{"formula": "SnGaAu6", "sg": "R-3, rhombohedral", "xc": "r2SCAN", "interband ε2 (0.5 eV)": 80, "interband ε2 (0.75 eV)": 68, "interband ε2 (1 eV)": 50, "interband ε2 (1.25 eV)": 38, "interband ε2 (1.5 eV)": 31, "interband ε2 (2 eV)": 22}